First-principles data

formula, system, functional, anion switching displacement relative to the cations (mean) [Å], effective charge per anion over the polarization reversal path [e]
polar orthorhombic (Pca21) Hf0.5Zr0.5O2 with Sr on 3.12% of the cation sites and W on 3.12% of the cation sites, "stress-free, one quasi-random Hf15Zr15SrWO64 cell, uniform polarization reversal with oxygen crossing the cation planes, through Pbcm", r2SCAN+rVV10, 0.702, -2.04
wurtzite AlN with Zr on 6.25% of the cation sites and compensating vacancies on 2.08% of the cation sites, "(0001) film at -3% biaxial strain, one quasi-random Al44Zr3N48 cell, uniform polarization reversal through the layered hexagonal structure", r2SCAN+rVV10, 1.247, -2.92